Calculated properties

| compound | symmetry | case | theory | result |
|---|---|---|---|---|
| HfZrPd$_4$In$_2$ | P-6m2 | (11-20) face, 11.2 Å thick film | PET-MAD-S 1.6 (machine-learned potential) | surface energy σ 1.6 J/m^2 |
| Cr$_4$AgZnS$_8$ | F-43m | vanadium-for-Cr substitution, doped with 25% vanadium | HISS | net spin magnetic moment per cell 10 μB; maximum spin magnetic moment on a single atom 2.944 μB |